Simulation summary

formula & symmetry & case & functional & result & experiment \\
\hline
Ti$_5$TaOs$_4$ & No. 166 & (11$\bar{2}$3) facet & r2SCAN & WF 4.03 eV & - \\
Ti$_2$AsH & No. 63 & - & r2SCAN & compression modulus 142 GPa & - \\
ordered MgGe$_{0.5}$Si$_{0.5}$N$_2$ & No. 31 & - & HSE06 & theoretical band gap 4.00 eV & - \\
Th5Ni6 & Cmmm & - & r2SCAN & compression modulus 100 GPa & - \\
Ti3Mo3B4 & Amm2 & - & r2SCAN & shear modulus 183 GPa; Young's modulus E 442 GPa & - \\
Sr$_3$Al$_2$O$_6$ & No. 139 & - & HSE06 & theoretical minimum direct energy gap 3.87 eV; theoretical E$_g$^SOC 3.65 eV & Sr3Al2O6 (Pa-3): band gap 6.3 eV \\
SrPd4Si & P6/mmm & (10-11) surface & r2SCAN & surface energy 1.21 J/m² & - \\
SrO$_2$ & No. 71 & - & r2SCAN & density 4.36 g/cm³; formation energy with respect to competing phases 23 meV/atom; E$_{coh}$ per atom 4.57 eV per atom & SrO2 (tetragonal, I4/mmm): density 4.71 g/cm³ (X-ray density) \\